First-principles data

Q: What does r2SCAN give for the BiAlO4 (010) surface [Cmmm, #65] (terminated by O over BiAlO2)?
A: The outer atoms move out from slab middle (O) is 0.06 Å.

Task: estimate the r2SCAN result for the Zr5Ge4 (100) surface [P4_12_12, #92] (terminated by Ge over half a layer of Zr and Ge).
Answer: outer atoms move out from slab middle (Ge) 0.03 Å

Q: What does r²SCAN+rVV10 give for the NbS2Cl2 (110) surface [C2/m, #12] (terminated by Cl over S)?
A: The outer atoms move out from slab middle (Cl) is 0.45 Å.

Q: What does r²SCAN+rVV10 give for the (100) surface of Nd2Te3 [Pnma] (ending in Te over Nd and Te)?
A: The outer atoms move out from slab middle (Te) is 0.14 Å.

Q: What does r²SCAN+rVV10 give for the (110) surface of Cd2ZnSe2S [Cmc21] (ending in ZnS over CdSe)?
A: The outer atoms move out from slab middle (Zn) is -0.53 Å and the outer atoms move out from slab middle (S) is 0.07 Å.

Q: What does r2SCAN give for the LuCoC2 (100) surface [Amm2, #38] (terminated by half a layer of Lu over CoC2)?
A: The outer atoms move out from slab middle (Lu) is -0.32 Å.

Q: What does r²SCAN+rVV10 give for the Ag2PtF6 (01-12) surface [R-3, #148] (terminated by F over Ag)?
A: The outer atoms move out from slab middle (F) is -0.03 Å.

Q: What does r2SCAN give for the (110) surface of Sc2WO6 [P42/mnm] (ending in O over 2 O)?
A: The outer atoms move out from slab middle (O) is -0.11 Å.